Simulation summary

Ca3IrO6 in P21/c by DFT (r2SCAN) => density 5.31 g cm⁻³, formation energy with respect to competing phases -46 meV atom⁻¹, E_coh 5.40 eV per atom
RuSi4P4 in P1 by DFT (r2SCAN) => density 3.70 g cm⁻³, formation energy with respect to competing phases -76 meV atom⁻¹, E_coh 4.69 eV per atom
BaDy2PdO5 in P4/mbm by hybrid DFT (HSE06) => density 8.72 g cm⁻³, formation energy with respect to competing phases 25 meV atom⁻¹
TlSe-type thallium indium disulfide by DFT (r2SCAN) => density 6.09 g cm⁻³, formation energy with respect to competing phases 18 meV atom⁻¹, E_coh 3.28 eV per atom
Mg2In3CrS8 in R-3m by DFT (r2SCAN) => density 3.86 g cm⁻³, formation energy with respect to competing phases 18 meV atom⁻¹, E_coh 3.77 eV per atom
HfTi5N5 in Cm by DFT (r2SCAN) => density 6.85 g cm⁻³, formation energy with respect to competing phases 20 meV atom⁻¹, E_coh 6.71 eV per atom, DOS at the Fermi level 0.44 per eV per atom
GdFeO3-type TbVO3 by r2SCAN+U => density 7.58 g cm⁻³, formation energy with respect to competing phases -68 meV atom⁻¹
Li2NiO3 in C2/m by r2SCAN+U => density 4.24 g cm⁻³, formation energy with respect to competing phases -43 meV atom⁻¹
MnCoGa in I4mm, spin-restricted by DFT (r2SCAN) => density 8.99 g cm⁻³, E_coh 3.39 eV per atom, DOS at the Fermi level 1.29 per eV per atom
YCu2ScTe4 in P3m1 by r2SCAN+rVV10 => density 6.01 g cm⁻³, formation energy with respect to competing phases 37 meV atom⁻¹, E_coh 4.32 eV per atom
ZnMnIn4S8 in Cm by r2SCAN+rVV10 => density 4.29 g cm⁻³, formation energy with respect to competing phases 38 meV atom⁻¹, E_coh 3.71 eV per atom
Ag2BeSiTe4 in I-4 by r2SCAN+rVV10 => density 5.74 g cm⁻³, formation energy with respect to competing phases 4 meV atom⁻¹, E_coh 3.31 eV per atom
rutile TiO2 in P42/mnm by DFT (r2SCAN) => density 4.25 g cm⁻³, formation energy with respect to competing phases 14 meV atom⁻¹, E_coh 6.76 eV per atom; vs measured: density 4.25 g/cm³ (rutile, from X-ray cell), cohesive energy 458 kcal/mol (rutile)
GdAgBi2 in P4/nmm by r2SCAN+rVV10 => density 10.80 g cm⁻³, formation energy with respect to competing phases 8 meV atom⁻¹, E_coh 3.67 eV per atom, DOS at the Fermi level 0.30 per eV per atom
TlSbTeO6 in Imma, spin-restricted by DFT (r2SCAN) => density 6.94 g cm⁻³, E_coh 3.90 eV per atom
CaAuP in P63/mmc by DFT (r2SCAN) => density 7.11 g cm⁻³, formation energy with respect to competing phases -85 meV atom⁻¹, DOS at the Fermi level 0.04 per eV per atom